DFT results

Crystal, System, Method, Remark, Result
N on O's site with added F near the interface of amorphous Al2O3 on amorphous InGaZnO4, 6.5 Å into the amorphous InGaZnO4 from interface 1, HSE06 hybrid DFT, one site in one model; this method missed its lab check, "Fermi-contact term A_iso for N-14, atom of highest spin density, q = +2 25.2 MHz"
an O vacancy with added NH near the interface of amorphous SiO2 on amorphous InGaZnO4 (model 2), 2.3 Å into the amorphous InGaZnO4 from interface 1, HSE06 hybrid DFT, one site in one model; the passivant doesn't stay bonded at the defect; this method missed its lab check, "Fermi-contact term A_iso for N-14, atom of highest spin density, q = +3 21.4 MHz"
defect complex of an oxygen vacancy and an added nitrogen atom near the a-Al₂O₃/a-In₃GaZn₂O₈ heterointerface, 6.7 Å into the amorphous In3GaZn2O8 from interface 2, HSE06 hybrid DFT, one site in one model; this method missed its lab check, "Fermi-contact term A_iso for N-14, atom of highest spin density, q = +2 35.6 MHz"
defect complex of an oxygen vacancy and an added nitrogen atom near the a-HfO₂/a-In₃GaZn₂O₈ heterointerface, 2.9 Å into the amorphous In3GaZn2O8 from interface 1, HSE06 hybrid DFT, one site in one model; this method missed its lab check, "Fermi-contact term A_iso for N-14, atom of highest spin density, q = +2 37.0 MHz"
Ga3≡N• dangling bond near the Si₃N₄/polar GaN interfaces, "1.0 Å into the GaN from interface 2, the N face, (000-1), of GaN against Si3N4", HSE06 hybrid DFT, one site in one model; this method missed its lab check, "Fermi-contact term A_iso for N-14, atom of highest spin density, q = 0 35.1 MHz"
"V_O plus 2 N replacing 2 neighboring O, near the a-HfO₂/a-In₂O₃ heterointerface", 0.0 Å into the amorphous HfO2 from interface 1, HSE06 hybrid DFT, one site in one model; the defect moves or rebonds away from this site; this method missed its lab check, "Fermi-contact term A_iso for N-14, atom of highest spin density, q = +3 19.9 MHz"
V_O–N complex near the a-Al₂O₃/bixbyite In₂O₃(001) interface, 1.2 Å into the amorphous Al2O3 from interface 1, HSE06 hybrid DFT, one site in one model; this method missed its lab check, "Fermi-contact term A_iso for N-14, atom of highest spin density, q = 0 22.0 MHz"